Pb5SnSeS5 (Pm)
functional: hybrid DFT (HSE06)
energy of mixing from Pb5SnS6 and Pb5SnSe6 in the P2/m structure: 0.133 meV/atom